First-principles data

Task: estimate the PBEsol result for the (100) surface of EuSnF7 (space group P21) (11.8 Å film).
Answer: largest spin moment on one atom 5.964 μB

Q: What does PBEsol give for Cu replacing Pt (next to 2 Mo, 6 Ni and 4 Pt) in MoNi5Pt6 (space group Cmmm) (1 in 18) (remark: doubtful)?
A: The net spin moment of the cell is 5.698 μB.

Task: estimate the HSE06 result for Al replacing Ga (site 1 of 5) in Ba2CuGa7 (space group C222) (1 in 21) (remark: doubtful).
Answer: density of states within about 0.4 eV of the Fermi level 0.293 states/eV per atom

Q: What does HSE06 give for the (110) face of CuHfS3Tl (space group Cmcm) (10.6 Å film)?
A: The surface energy is 0.5 J/m².